Calculated properties

r²SCAN predicts that the (0001) surface of Mn2Ni3Ga (space group P63/mmc) has a workfunction of 4.12 eV.
r²SCAN predicts that the (210) cubic MgVRuIr surface (space group F$\bar{4}$3m, #216) has a workfunction of 3.99 eV.
r²SCAN predicts that the (210) cubic MgPd$_2$Pb surface (space group Fm$\bar{3}$m, #225) has a workfunction of 4.09 eV.
r²SCAN gives the (001) surface of Li2Pd2Be (space group I4/mmm) a workfunction of 2.71 eV.
r²SCAN gives the (100) monoclinic TaNi$_5$PtTe$_2$ surface (space group C2/m, #12) (non-spin-polarized) a workfunction of 4.29 eV.
r²SCAN predicts that the (2$\bar{1}$$\bar{1}$1) trigonal Ba$_{13}$Au$_{14}$Bi$_{14}$ surface (space group P$\bar{3}$, #147) has a workfunction of 3.74 eV.
r2SCAN+rVV10 gives the (103) tetragonal CuGeSbTe surface (space group P$\bar{4}$2$_1$m, #113) a workfunction of 4.87 eV.
r²SCAN gives the (010) monoclinic Mg$_3$Co$_2$Ga$_7$ surface (space group C2/c, #15) (non-spin-polarized) a workfunction of 3.83 eV.
r²SCAN predicts that the (0001) trigonal Nb$_4$C$_3$Bi$_2$ surface (space group P$\bar{3}$m1, #164) has a workfunction of 3.81 eV.
r²SCAN predicts that the (210) cubic Ni$_3$SnN surface (space group Pm$\bar{3}$m, #221) (non-spin-polarized) has a workfunction of 4.53 eV.
r²SCAN gives the (151) orthorhombic La$_2$Hg$_5$Sn$_3$ surface (space group Cmmm, #65) a workfunction of 3.88 eV.
r²SCAN gives the (010) orthorhombic MoTc$_2$B surface (space group Cmcm, #63) (another cut of the same face) a workfunction of 4.89 eV.
r²SCAN gives the (100) cubic MoBe$_2$ surface (space group Fd$\bar{3}$m, #227) a workfunction of 4.12 eV.
r²SCAN predicts that the (0001) surface of NaZr6C2 (space group P-3m1) has a workfunction of 3.20 eV.
r²SCAN predicts that the (100) tetragonal CaPd$_2$Ga$_2$ surface (space group P4/nmm, #129) has a workfunction of 3.79 eV.
r²SCAN gives the (02$\bar{2}$1) delta-Ni$_2$Al$_3$ surface (space group P$\bar{3}$m1, #164) (non-spin-polarized) a workfunction of 4.23 eV.
r²SCAN predicts that the (110) tetragonal Sc$_3$Ni$_5$B$_2$ surface (space group P4/mbm, #127) has a workfunction of 3.56 eV.
r²SCAN gives the (001) monoclinic Hf$_6$Hg$_4$Bi$_2$N$_3$ surface (space group C2/m, #12) a workfunction of 4.02 eV.
r2SCAN+rVV10 predicts that the (0001) surface of KY3Te4 (space group R-3m) has a workfunction of 1.74 eV.
r2SCAN+rVV10 predicts that the (010) orthorhombic Lu$_3$Pd surface (space group Pnma, #62) has a workfunction of 3.09 eV.
r²SCAN predicts that the (01-12) surface of Ca3Ag2Al7 (space group R-3m) has a workfunction of 3.59 eV.
r²SCAN gives the (221) surface of delta-NiIn (space group Pm-3m) (no spin) a workfunction of 4.45 eV.
r²SCAN predicts that the (211) tetragonal Zr$_3$Si surface (space group P4$_2$/n, #86) has a workfunction of 3.97 eV.
r²SCAN predicts that the (211) surface of BaSrScGaSnO3 (space group Pbcm) has a workfunction of 2.23 eV.